Q: What does transition-state theory on ωB97M-V//r2SCAN+rVV10 give for Si2Cl6 adsorbed on methylated amorphous SiO2 (a model of SiOCH), with 2.8 Si-CH3 and 1.4 OH per nm² (1.45 nm² cell) (remark: not checked against measurements; one patch of a glass that a learned potential made; the slab may have a lower form)?
A: The kB T² d ln k_des/dT for molecular desorption at 250 °C is 0.48 eV, the log10[k_des,mol (s⁻¹)] at 150 °C is 11.0, the log10[k_des,mol (s⁻¹)] at 250 °C is 12.2 and the log10[k_des,mol (s⁻¹)] at 350 °C is 12.9.

Task: estimate the r2SCAN + a Boltzmann size-effect model result for L12 Rh3Zr (Fuchs–Sondheimer p = 0, no grain-boundary scattering, averaged over orientations) (remark: not checked against measurements; its bulk resistivity comes from a calculation that missed its lab check).
Answer: resistivity at 295 K for a film thickness of 5 nm 19.5 μΩ·cm, resistivity at 295 K for a film thickness of 10 nm 15.6 μΩ·cm, resistivity at 295 K for a film thickness of 20 nm 13.6 μΩ·cm and resistivity at 295 K for a film thickness of 50 nm 12.4 μΩ·cm

Q: What does DD-PBE0 give for the O2 interstitial in melt-quenched amorphous InGaZnO4 (quench rate: 270 K/ps) (EF = E_CBM, with respect to O2(g), site bordering a void, geometry at charge 0: spin-triplet O2, both O atoms without metal bonds) (remark: a learned potential made the glass; not checked against measurements, and a related check on crystals missed; without dispersion; one site in one model; includes a lasting rearrangement of the glass)?
A: The ΔEf (charge -1) is -0.67 eV and the ΔEf (charge -2) is -1.98 eV.

Task: estimate the HSE06 result for a Ge vacancy near the heterointerface of Si0.75Ge0.25 coherently grown on Si(001) (2.1-Å depth into Si0.75Ge0.25 relative to interface 1, bonded to 4 Si atoms) (remark: one site in one model; shallow levels aren't counted; a nearby site is lower; a lower state of another sort isn't counted).
Answer: stable charge state q at EF = EV (Si0.75Ge0.25) 0.00 e and most stable defect charge when the Fermi energy is at the bottom of the Si0.75Ge0.25 conduction band -2 e

Q: What does ωB97X-D3(BJ) give for the gas-phase reaction MoOCl4 + SiH(OSiH3)3 → MoH(O)Cl3 + SiCl(OSiH3)3 (second reactant: a molecular model of a hydride; surface modeled: silica)?
A: The singlet TS entropy relative to isolated reactants (T = 298 K, p = 1 bar) is -202.8 J/(mol K) and the zero-point energy of the singlet transition state relative to the separated reactants is 4.2 kJ mol⁻¹.

Task: estimate the HSE06 on r2SCAN geometries result for an O atom (bonded to 4 Zn; 3.61 Å from the defect) at an O vacancy holding one H (charge +1; as H on metal; the missing O was bonded to 1 In and 4 Zn; nearest metals Zn at 1.8 Å, Zn at 2.2 Å, In at 2.2 Å, Zn at 2.6 Å and Zn at 2.7 Å) in amorphous In-Zn oxide (In:Zn = 1:5) (remark: such values missed their lab check; a learned potential made the glass).
Answer: nuclear quadrupole coupling constant C_Q of ¹⁷O 3.31 MHz

Task: estimate the r2SCAN result for an O atom (bonded to 2 Ga and 1 Zn; 3.27 Å from the defect) at an O vacancy (charge +2; the missing O was bonded to 1 Ga and 2 Zn; nearest metals Ga at 1.8 Å, Zn at 2.1 Å, Zn at 2.2 Å, Ga at 3.2 Å and Zn at 3.5 Å) in amorphous gallium zinc oxide with an atomic Ga:Zn ratio of 1:1 (remark: not checked against measurements; a learned potential made the glass; without the cell's charged background, about 0.2 eV higher per unit of positive charge; with the core hole its sign may differ).
Answer: initial-state O 1s binding energy relative to the average for oxygen in the defect-free film 0.25 eV and defect-induced initial-state shift in the O 1s binding energy of the same atom 0.12 eV

Q: What does ωB97M(2)//PBE0-D3(BJ) give for the gas-phase reaction CH3C(O)CHO → OCHCO + CH3 (remark: not checked against measurements)?
A: The molar reaction enthalpy at 298 K is 351.2 kJ mol⁻¹.

Task: estimate the CCSD(T)//ωB97X-D3(BJ) result for dissociative electron attachment to gas-phase ZnCl2(CO) yielding ZnCl(CO)⁻ + Cl (remark: not checked against measurements).
Answer: 0 K thermochemical limit for the reaction 2.41 eV

Q: What does ωB97M-V/SMD//B3LYP-D4 give for the aqueous cleavage of the Si-O bond of Si(OSiH3)2(CH3)-OSiH3 (a cluster model of a low-k organosilicate) by HO2⁻ (keeping its O-O bond) (3 further explicit waters, etchant at 1 mol/L, associative path) (remark: this method missed its lab check)?
A: The ΔG of the reactant complex vs. separated reactants (25 °C) is 27.0 kJ mol⁻¹, the ΔG‡(TS1) vs. separated reactants (Si–O formation, 25 °C) is 44.5 kJ mol⁻¹, the free energy of the adduct intermediate relative to the isolated reactants at 25 °C is 18.7 kJ mol⁻¹, the ΔG of TS2 vs. separated reactants (Si–O cleavage, 25 °C) is 57.6 kJ mol⁻¹ and the relative free energy of the product complex (PC) at 25 °C, with the sum of the isolated reactants set to zero is 19.4 kJ mol⁻¹.

Task: estimate the rev-vdW-DF2 result for CHCHO adsorbed on the Ir(211) surface.
Answer: d_min(C–Ir), adsorbate C to surface Ir 2.10 Å, d_min(O–Ir), adsorbate O to surface Ir 2.11 Å, d(C–H) in the adsorbate 1.10 Å, C-C bond length of the adsorbed species 1.43 Å and d(C–O) in the adsorbate 1.27 Å

Task: estimate the optB88-vdW//r2SCAN+rVV10 result for the reaction Hf(NMe2)4 → Hf(NMe2)3* + NMe2* (Hf(NMe2)4 = tetrakis(dimethylamido)hafnium) at a full inhibitor layer of C6H6 (bound by C6H6 → C6H5* + ½ H2; 2.7 per nm²) on bare W(110) surface (simulation cell cross-section 1.48 nm²) (remark: not checked against measurements; from a constrained structure, not a true saddle; the inhibitors move aside, over an unknown barrier).
Answer: apparent barrier (transition state vs. separated reactants) 1.90 eV, ETS − EIS, with the adsorbed state as initial state (IS) 2.99 eV and TS energy on the inhibited surface relative to that on the uninhibited surface, each at its best site 4.87 eV